Computed values

Within r²SCAN+rVV10, Y3BiO4Cl4 (space group R3m) is found to have a mean atomic volume of 19.6 Å³/atom.
Within a study of an altermagnet's splitting in HSE06 (with r²SCAN's k-mesh correction), NaMnMoN3 (space group Cc) is found to have an average altermagnetic spin splitting (HSE06) of 0.082 eV.
Within r2SCAN, Co₂H (space group Pnnm) is found to have a mean atomic volume of 7.8 Å³/atom.
Within PBE, ScNiBN (space group P4/nmm) is found to have a density ρ of 5.22 g cm⁻³, a ΔE vs. competing phases of 24 meV/atom, a cohesive energy of the solid of 6.20 eV/atom and a N(EF) of 0.41 per eV per atom.
K2ReI6 (space group P21/c) was studied in r2SCAN, where its maximal altermagnetic spin-splitting energy equals 0.06 eV, its mean altermagnetic spin-splitting energy ⟨ΔE⟩ equals 0.010 eV and its altermagnetic (AM) stabilisation energy ΔE = min(E_non-AM) − min(EAM) equals 2.1 meV per magnetic atom.
Within r²SCAN+rVV10, CsAgF₅ (space group P2₁) is found to have a ΔHf of -1.70 eV/atom.
BiTeBr (space group P3m1) was studied in optB86b-vdW, where its total magnetic moment per atom equals 0.00 Bohr magnetons per atom.
La₃Ag₃Bi₄ (space group I4̄3d) was studied in r²SCAN+rVV10, where its total magnetic moment per atom equals 0.00 Bohr magnetons per atom.
WICl (space group P1̄) (spin-paired calculation) was studied in r²SCAN+rVV10, where its ΔHf equals -0.56 eV/atom.
Within HSE06, CuNiF₆ (space group P1̄) is found to have a mean atomic volume of 11.2 Å³/atom.
Be₁₈Al₂SiC₁₁ (space group P3m1) was studied in diffusion Monte Carlo on cohesion (with LDA's fixed nodes, against r²SCAN), where its cohesive energy correction ΔE_coh from diffusion quantum Monte Carlo equals -0.26 eV/atom.
Li2US3 (space group C2/m) was studied in r2SCAN, where its density ρ equals 4.79 g cm⁻³, its ΔE vs. competing phases equals -27 meV/atom, its cohesive energy of the solid equals 4.61 eV/atom and its N(EF) equals 0.17 per eV per atom.